{"compound": "Ti2CuBe2", "space_group": "P4/mbm", "method": "r²SCAN", "volume per atom [Å³/atom]": 12.4}
{"compound": "ZnSiSbAs", "space_group": "Cc, #9", "method": "a calculation of effective masses (r2SCAN on HSE06's structure, without spin-orbit coupling)", "hole effective mass in the lightest direction [m_e]": 0.16, "maximum eigenvalue of the hole effective-mass tensor [m_e]": 0.45, "energy separation to the next band at the valence band maximum [eV]": 0.18, "smallest vertical gap to the next band up among states near the conduction band edge [eV]": 0.00, "minimum splitting between the top two valence bands near the VBM [eV]": 0.11, "abs(Ec↑ − Ec↓) [eV]": 0.00}